With r2SCAN, we obtain for the V_Si–He complex in titanium disilicide [Fddd, orthorhombic] (He next to 1 Ti) (remark: rough, from a coarse k-mesh) a relaxation volume of 3.1 Å³.
Calculations on a single silver atom substituted into the aluminum lattice 2.4 Å beneath the (111) face with BEEF-vdW on rescaled rev-vdW-DF2 geometries (remark: the same calculation in rev-vdW-DF2 missed its lab check on pure metals) yield a substitution energy (Ag taken from solid Ag, Al returned to solid Al) of 0.26 eV and a segregation energy (from the like site 4.7 Å deep, negative if this site is favored) of -0.03 eV.
With r2SCAN, we obtain for interstitial O in bixbyite In2O3 [Ia-3] (charge +2) a Bader charge of O (one atom 0.0 Å from the defect's centre) of -0.20 e, a Bader charge of O (one atom 1.4 Å from the defect's centre) of -0.67 e, a Bader charge of O (one atom 1.5 Å from the defect's centre) of -0.68 e, a Bader charge of In (one atom 2.4 Å from the defect's centre) of 1.92 e, a Bader charge of O (one atom 2.5 Å from the defect's centre) of -1.26 e and a Bader charge of In (one atom 2.6 Å from the defect's centre) of 1.93 e.
Calculations on H⁻ formation from gaseous ZrH4 by electron-induced ion-pair dissociation, leaving ZrH3⁺ with CCSD(T)//ωB97X-D3(BJ) (remark: not checked against measurements) yield a thermochemical threshold energy at 0 K of 9.78 eV.
Calculations on O3(ads) → O2(ads) + O(ads) on the Rh(111) surface with harmonic transition-state theory on optB88-vdW//rev-vdW-DF2 (remark: the same calculation in rev-vdW-DF2 missed its lab check on barriers; it probably has a faster way to split; no saddle, as the path falls straight to the products; a reactant or product has no intact minimum) yield a log10 of the backward rate constant in s⁻¹ (300 °C, per site at unit coverages) of -8.4.
With HSE06 on r²SCAN geometries, we obtain for a Zn atom (bonded to 4 O; 3.44 Å from the defect) at an O vacancy (charge 0; the missing O was bonded to 4 Zn; nearest metals Zn at 1.5 Å, Zn at 1.7 Å, Zn at 2.0 Å, Zn at 2.1 Å and Zn at 2.8 Å) in gallium zinc oxide (amorphous, 1 Ga per 5 Zn) (remark: such values missed their lab check; a learned potential made the glass) a quadrupole coupling C_Q of ⁶⁷Zn of 19.1 MHz.
With r2SCAN, we obtain for the 12 non-hydroxyl O atoms (those within 4 Å of the defect) at interstitial H (charge -1; as a hydroxyl; nearest metals In at 2.5 Å, Ga at 2.5 Å, Ga at 2.6 Å, Zn at 2.6 Å and In at 3.1 Å) in a-InGaZnO4 at a low density of 5.53 g/cm³ (remark: not checked against measurements; a learned potential made the glass; metals trap two of the electrons, and in HSE06 such forms are almost never as stable as charge +1; includes a lasting rearrangement of the glass; without the cell's charged background, about 0.2 eV higher per unit of positive charge) a mean initial-state O 1s binding-energy shift (relative to the same atoms without the defect) of 0.06 eV.
With ωB97M-V//ωB97X-D3(BJ), we obtain for gaseous SiH2(NEtMe) (name: (ethylmethylamido)dihydridosilicon) a Si 3p share of the extra electron's orbital in the relaxed anion of 68 %, a Si 3s share of the extra electron's orbital in the relaxed anion of 19 %, a H 1s share of the extra electron's orbital in the relaxed anion of 8 % and a root-mean-square radius of the extra electron's orbital in the relaxed anion of 1.8 Å.
With optB88-vdW//r²SCAN+rVV10, we obtain for tetrakis(dimethylamido)hafnium adsorbed on a full inhibitor layer of acetylacetone (enol) (bound by Hacac + OH* → C5H7O2* + H2O; 3.1 per nm²) on a-Ta2O5 (4.7 OH/nm²) (1.27 nm² cell) (remark: not checked against measurements; one patch of a glass that a learned potential made; the slab has a lower form) a molecular adsorption energy (negative if bound) of -1.13 eV.
Calculations on the etch step (*Si)Si(OH)3 + HF(g) → *SiH + SiF(OH)3(g) (HF breaking the last Si-Si back bond; once the site has reacted with 2 H2O) on Si(111) terminated with one H per outermost Si atom (1.15 nm² cell) with ωB97M-V//r²SCAN+rVV10 (remark: not checked against measurements) yield an adsorption energy before reaction (negative if bound) of -0.50 eV, a reaction energy (from the separated reactants to the separated products) of -1.79 eV, a reaction energy (from the separated reactants to the adsorbed products, before desorption) of -2.23 eV and a desorption energy of the gaseous product of 0.43 eV.
Calculations on an O atom (bonded to 4 Zr at 2.12 to 2.35 Å; 4.0 Å into the amorphous ZrO2 from the SiO2/ZrO2 interface nearest the channel's upper face) in a stack of ZrO2/SiO2 (IL)/Si(001) with HSE06 (remark: one small model of the interface) yield an intrinsic-atomic-orbital (IAO) charge of O (ground state) of -0.81 e.
With HSE06, we obtain for the Al_Si-Vac_N associate in sinoite (disilicon dinitride oxide) (charge +1, spin 1/2, about C1 symmetry, nucleus: Si with 1 O at 1.62 Å and 3 N at 1.71 to 1.75 Å, 2.89 Å from the atom with the most spin) (remark: this charge is never the stable one; not fully relaxed; the isotropic part lacks core polarization) an isotropic ²⁹Si hyperfine coupling a of -13.1 MHz and an axial ²⁹Si hyperfine coupling b (A∥ = a + 2b) of -1.30 MHz.
Calculations on an m-ZrO2 (001) slab in vacuum (P21/c, 2 cation layers) (in-plane lattice relaxed, with areas as cut, bare) with r²SCAN+rVV10 (remark: not checked against measurements; the film left that phase as it relaxed, and what it became depends on the search) yield an excess energy per surface area (mean of both faces, relative to the crystal) of 1.013 J/m², an energy relative to the bulk monoclinic (P21/c) phase of 848.4 meV per cation and a magnitude of the difference between its faces' vacuum levels of 0.00 eV.
Calculations on the gas-phase ion-pair formation e⁻ + HfF4(OH2) → HfF4⁻ + H2O⁺ + e⁻ with ωB97M-V//ωB97X-D3(BJ) (remark: not checked against measurements) yield a thermochemical threshold energy at 0 K of 12.85 eV.
With rev-vdW-DF2, we obtain for Ta(cyclo[CCHCHCHCH]) adsorbed on Al-terminated Al3Ta(110) (remark: this method missed its lab check) a formation energy (against Ta(s), CH4(g) and H2(g)) of 5.76 eV.
Calculations on one Kr atom in a-SiCN:H with 21 at.% H (modeled as Si46N32C26H28) with transition-state theory on r²SCAN+rVV10 (remark: not checked against measurements; the glass is a bond-switching model; uncertain by an order of magnitude or more; a real film may be far more permeable) yield a log10 of the permeability in mol/(m s Pa) (dilute gas, 25 °C, median over 5 cells) of -73.6, a log10 of the permeability in mol/(m s Pa) (dilute gas, 200 °C, median over 5 cells) of -51.7 and a log10 of the permeability in mol/(m s Pa) (dilute gas, 400 °C, median over 5 cells) of -40.7.
Calculations on the homogeneous gas-phase protolytic reaction between MoF6 and CH3OH producing Mo(CH3O)F5 and HF with transition-state theory with Eckart tunneling on PBE0-D3(BJ)//ωB97X-D3(BJ) (remark: the same calculation in ωB97M-V missed its lab check on rates) yield a log10 of the rate constant in cm³ molecule⁻¹ s⁻¹ (100 °C, high-pressure limit) of -20.5, a log10 of the rate constant in cm³ molecule⁻¹ s⁻¹ (200 °C, high-pressure limit) of -19.1, a log10 of the rate constant in cm³ molecule⁻¹ s⁻¹ (300 °C, high-pressure limit) of -18.2 and a log10 of the rate constant in cm³ molecule⁻¹ s⁻¹ (400 °C, high-pressure limit) of -17.6.
Calculations on β1-Mg3In (r2SCAN structure) with HSE06 yield a mean Fermi velocity of 10.3 ×10⁵ m/s.
Calculations on MoCl5 adsorbed on α-cristobalite SiO2(101) surface with 4.9 NH2 groups per nm² (1.63 nm² cell) with optB88-vdW//r²SCAN+rVV10 (remark: not checked against measurements; the slab has a lower form; the surface is metastable, as it has a lower form) yield a molecular adsorption energy (negative if bound) of -1.64 eV.
Calculations on a surface Al atom (bonded to 3 O, and to S of the adsorbate; 0.2 Å below the adsorbate-free surface's top heavy atom) beside intact adsorbed H2S on bare, unpassivated amorphous Al2O3 (coverage 0.90 per nm²) with r²SCAN ΔSCF on r²SCAN+rVV10 geometries (remark: its lab check passed, but had no case like this; one small patch, and a learned potential made the glass; at best metastable, as a reacted form is lower) yield a core-level Al 2p3/2 binding-energy shift (relative to the substrate's own line) of -0.56 eV, an initial-state part of the Al 2p3/2 shift (relative to the substrate's own line) of -0.79 eV and a final-state (screening) part of the Al 2p3/2 shift (relative to the substrate's own line) of 0.23 eV.
With rev-vdW-DF2, we obtain for the elementary step CH3CH* + * → CH3* + CH* on Ru(10-15) (remark: not checked against measurements) a reaction energy (each species adsorbed separately) of -0.65 eV.
With r²SCAN with semicore states, we obtain for an O atom (bonded to 1 Ga and 3 Zn at 1.90 to 2.03 Å) in amorphous phase of In-Ga-Zn-O with 1:1:2 cation stoichiometry (defect-free, quenched sample 3) (remark: such values missed their lab check; a learned potential made the glass) a quadrupole coupling C_Q of ¹⁷O of -1.16 MHz.
Calculations on dissociative electron attachment to gas-phase TaCl4(OCH2CF3) yielding TaCl3(OCH2CF3)⁻ + Cl with PBE0-D3(BJ)//ωB97X-D3(BJ) (remark: not checked against measurements) yield a thermochemical threshold energy at 0 K of 2.16 eV.
Calculations on F on C's site next to N on C's site in 4H-SiC [P63mc] (4H polytype, charge +1, spin 1/2, on the hexagonal site of C and the quasi-cubic site of C, about C1 symmetry, nucleus: C with 4 Si at 1.86 to 1.90 Å, 1.86 Å from the atom with the most spin) with DD-PBE0 on HSE06 geometries (remark: this charge is never the stable one) yield an isotropic ¹³C hyperfine coupling a of 31.0 MHz, an axial ¹³C hyperfine coupling b (A∥ = a + 2b) of 4.18 MHz and a net spin on the atom (in its Voronoi cell) of 0.054 electrons.
Calculations on YCuSi [P63/mmc, hexagonal] (r2SCAN structure) with r²SCAN + SOC + Boltzmann transport with a constant mean free path (remark: the same calculation in r2SCAN missed its lab check; the mean Hall coefficient's sign depends on the scattering that is assumed) yield an ordinary weak-field Hall coefficient at 295 K (negative if electron-like) (field along a) of -7.24 ×10⁻¹⁰ m³/C, an ordinary weak-field Hall coefficient at 295 K (negative if electron-like) (field along c) of -5.09 ×10⁻¹⁰ m³/C and an ordinary weak-field Hall coefficient at 295 K (negative if electron-like) (averaged over directions) of -6.52 ×10⁻¹⁰ m³/C.
Calculations on a surface Mo atom (bonded to 10 Mo, and to Cl of the adsorbate; 0.1 Å above the adsorbate-free surface's top heavy atom; one of 7 alike) beside the adsorbed product of the step MoCl4* → MoCl3* + Cl* (earlier: MoCl5 dissociates at its bond to Cl) on clean Mo(110) (coverage 0.89 per nm²) with r²SCAN+rVV10 (remark: the product may have lower forms) yield a shortest bond length Mo-Mo of 2.63 Å, a longest bond length Mo-Mo of 3.21 Å and a bond length Mo-Cl (to the adsorbate) of 2.64 Å.
Calculations on an Au_i center in beta-silicon nitride (charge -2, spin 1/2, about Cs symmetry, nucleus: Si with 5 N at 1.73 to 2.05 Å, 3.58 Å from the atom with the most spin) with DD-PBE0 on HSE06 geometries (remark: this charge is never the stable one; the isotropic part lacks core polarization) yield an isotropic ²⁹Si hyperfine coupling a of -11.8 MHz and an axial ²⁹Si hyperfine coupling b (A∥ = a + 2b) of -2.23 MHz.
With PBE0-D3(BJ)//ωB97X-D3(BJ), we obtain for the gas-phase dissociation BOBr → BO + Br (remark: not checked against measurements) a bond dissociation energy at 0 K of 4.41 eV.
Calculations on F migration by the interstitial mechanism in ZrSiO4 [I41/amd] (path: the lowest for long-range travel along one line, charge -1) with PBEsol (remark: a rival form or path lies close; not checked against measurements) yield a lowest principal value of the saddle's elastic dipole less the ground state's orientation average (positive if it expands the crystal) of -3.7 eV, a middle principal value of the saddle's elastic dipole less the ground state's orientation average (positive if it expands the crystal) of 0.8 eV and a highest principal value of the saddle's elastic dipole less the ground state's orientation average (positive if it expands the crystal) of 3.4 eV.
Calculations on a shorted capacitor of polar (Pca21) Hf0.5Zr0.5O2 (001) between TaN(110) electrodes (8 cation planes thick, ordered alloy, rock-salt TaN strained to fit the film, abrupt single-domain model, polarization counted from cubic fluorite) with LDA on r²SCAN+rVV10 geometries (remark: the same calculation in HSE06 missed its lab check) yield an electron barrier (interface that the polarization points away from) of 1.42 eV, an electron barrier (interface that the polarization points toward) of 0.81 eV, a hole barrier (interface that the polarization points away from) of 2.55 eV and a hole barrier (interface that the polarization points toward) of 3.16 eV.
Calculations on gaseous WF6(SMe2) (name: (dimethyl sulfide)hexafluorotungsten) with ωB97M-V//ωB97X-D3(BJ) yield a change in the cation's energy on relaxing from the neutral's geometry (the cation is in loosely held pieces) of -1.91 eV and a change in the anion's energy on relaxing from the neutral's geometry (the anion is in loosely held pieces) of -1.19 eV.
Calculations on a Zn_i center in macedonite (lead titanate) (in the growth that favours it most, with chemical potentials relative to the elements of -0.61 eV for Zn) with r²SCAN with HSE06 band edges (remark: a lower state may be missing; not checked against measurements) yield a formation energy with Fermi level at valence band top (charge +2) of -1.37 eV, a formation energy with Fermi level at valence band top (charge +1) of 1.49 eV and a formation energy with Fermi level in mid gap of 1.68 eV.